Calculations on C3PbSi2 (#44) (+2.4% axial strain in the [010] direction) with PBEsol yield a reciprocal of the direction-averaged inverse hole effective mass of 0.796 m_0, an E(ε) − E(0) of 7.525 meV per atom and a uniaxial stress (tension positive) of 7.723 GPa.